Calculated properties

## cubic InCdNiLi (F-43m)
PET-OMat-S (machine-learned potential) results
K0: 73 GPa